First-principles data

1. Sc4GaN5 (space group Immm, orthorhombic), (010) slab, d_slab = 8.9 Å: PBEsol specific surface energy 1.18 J m-2
2. CdHg2Zn2Se5 (space group Imm2, orthorhombic), (010) slab, d_slab = 8.3 Å: HSE06 specific surface energy 0.24 J m-2
3. Sr2Sb (space group I4/mmm), (100) surface, 4.9 Å film: LDA (remark: doubtful: it includes the strain energy of another functional's geometry) specific surface energy 0.47 J m-2
4. Au6In2Sn (space group C2/m, monoclinic), (100) slab, d_slab = 6.5 Å: PBEsol specific surface energy 0.89 J m-2
5. Zr3Rh2AuAl3 (space group P-62m, hexagonal), (10-10) slab, d_slab = 6.3 Å: WC (remark: doubtful: it includes the strain energy of another functional's geometry) specific surface energy 2.26 J m-2
6. Mg2Cd3S4Se (space group R3m, rhombohedral), (11-20) slab, d_slab = 4.1 Å: LDA (remark: doubtful: it includes the strain energy of another functional's geometry) specific surface energy 0.55 J m-2
7. La5Ag4Sn (space group P4/mmm, tetragonal), (101) slab, d_slab = 14.6 Å: r2SCAN+SOC (remark: doubtful: it includes the strain energy of another functional's geometry) specific surface energy 0.94 J m-2
8. Na4InBr5 (space group I4/m, tetragonal), (100) slab, d_slab = 14.4 Å: r2SCAN specific surface energy 0.18 J m-2
9. Ni4CuAl5 (space group P4/mmm, tetragonal), (110) slab, d_slab = 8.2 Å: MACE-MPA-0 (machine-learned potential) specific surface energy 1.42 J m-2
10. TiRuCoAl (space group F-43m), (110) surface, 8.3 Å film: SevenNet-0 (machine-learned potential) specific surface energy 1.87 J m-2
11. CaSn2Bi2 (space group R-3m, rhombohedral), (10-11) slab, d_slab = 11.6 Å: HSE06 (remark: doubtful: it includes the strain energy of another functional's geometry) specific surface energy 0.72 J m-2
12. Ag5Se2S (space group Imm2, orthorhombic), (100) slab, d_slab = 4.4 Å: LDA (remark: doubtful: it includes the strain energy of another functional's geometry) specific surface energy 0.28 J m-2
13. BaSO4 (barium sulphate) (space group Pnma, orthorhombic), (001) slab, d_slab = 3.6 Å: HSE06 specific surface energy 0.36 J m-2
14. ThIrBi (space group F-43m, cubic), (110) slab, d_slab = 9.6 Å: r2SCAN specific surface energy 1.05 J m-2
15. BaNi2Ga2 (space group I4/mmm, tetragonal), (100) slab, d_slab = 10.4 Å: HSEsol (remark: doubtful: it includes the strain energy of another functional's geometry) specific surface energy 0.98 J m-2
16. Ag3Zn2F8 (space group C2/m, monoclinic), (110) slab, d_slab = 11.1 Å: WC (remark: doubtful: it includes the strain energy of another functional's geometry) specific surface energy 0.29 J m-2
17. WPd5Cu4 (space group P4/mmm, tetragonal), (110) slab, d_slab = 5.9 Å: optB88-vdW (remark: doubtful: it includes the strain energy of another functional's geometry) specific surface energy 1.88 J m-2
18. Mg3Y2Au4 (space group P-3m1, trigonal), (11-20) slab, d_slab = 9.5 Å: PBEsol specific surface energy 1.09 J m-2
19. Ba3Se2Po (space group P-3m1, trigonal), (10-10) slab, d_slab = 12.3 Å: HSE06 specific surface energy 0.77 J m-2
20. Hf2RuSi2 (space group P4/mbm, tetragonal), (100) slab, d_slab = 15.6 Å: r2SCAN specific surface energy 2.44 J m-2
21. NbIr (space group Pmma, orthorhombic), (001) slab, d_slab = 4.8 Å: r2SCAN specific surface energy 2.12 J m-2
22. Cs2PbSbH (space group P21/m, monoclinic), (010) slab, d_slab = 13.9 Å: r2SCAN specific surface energy 0.31 J m-2
23. TaVWSi6 (space group Fmm2, orthorhombic), (100) slab, d_slab = 9.1 Å: PET-OMAD-S (machine-learned potential) specific surface energy 2.18 J m-2
24. MgLa2Zn (space group Fm-3m, cubic), (110) slab, d_slab = 5.4 Å: r2SCAN specific surface energy 0.83 J m-2